the fluorine-on-oxygen substitutional defect in InGaZnO4 (amorphous) (on O site, pre-defect bond distances 2.02 Å to Ga and 2.11/2.16/2.29 Å to In) was studied in HSE06 (remark: a learned potential made the glass; not checked against measurements; one site in one model), where its energy change on filling the oxygen vacancy from ½F2 (charge 0 before and +1 after, Fermi level at the conduction band edge, negative if favourable) equals -4.68 eV and its energy change on filling the oxygen vacancy from ½F2 (charge +2 before and +1 after, Fermi level at the conduction band edge, negative if favourable) equals -4.04 eV.

Within DD-PBE0, the fluorine-on-oxygen substitutional defect in Ga2O3 (amorphous) (O site originally coordinated by three Ga atoms at 1.82, 1.91 and 1.95 Å) (remark: a learned potential made the glass; not checked against measurements; one site in one model) is found to have an energy change on filling the oxygen vacancy from ½F2 (charge 0 before and +1 after, Fermi level at the conduction band edge, negative if favourable) of -3.58 eV and an energy change on filling the oxygen vacancy from ½F2 (charge +2 before and +1 after, Fermi level at the conduction band edge, negative if favourable) of -5.66 eV.